PBEsol (partly with r2SCAN force constants) + T-matrix and Boltzmann transport gives N on C's site in 4H-SiC in P63mc (4H polytype, hexagonal (h) C site, charge +1, no free-carrier scattering, averaged over directions) (remark: the same calculation in r2SCAN missed its lab check on dopants that give free carriers; the defect's scattering is probably a little low) a κ_L at 300 K with 1 × 10¹⁷ defects/cm³ of 425 W m-1 K-1, a phononic thermal conductivity at 300 K with 1 × 10¹⁸ defects per cubic centimeter of 425 W m-1 K-1, a phononic thermal conductivity at 300 K with 1 × 10¹⁹ defects per cubic centimetre of 424 W m-1 K-1, a phonon thermal conductivity at 300 K and a defect density of 1 × 10²⁰ cm⁻³ of 411 W m-1 K-1 and a lattice part of the thermal conductivity at 300 K with 1 × 10²¹ defects per cm³ of 340 W m-1 K-1.